First-principles data

r2SCAN+rVV10 gives CF₂Sc₂ [No. 166] a volume of 13 Å³ per atom.